Simulation summary

Cr adatom on a freestanding InSe monolayer was studied in HSE (remark: such values missed their lab check), where its transition level ε(1+/0) measured from the VBM equals 1.67 eV, its transition level ε(1+/0) measured down from the CBM equals 0.60 eV, its CTL (+1/0) w.r.t. vacuum equals -4.76 eV, its transition level ε(0/1-) measured from the VBM equals 2.48 eV, its transition level ε(0/1-) measured down from the CBM equals -0.21 eV and its CTL (0/-1) w.r.t. vacuum equals -3.95 eV.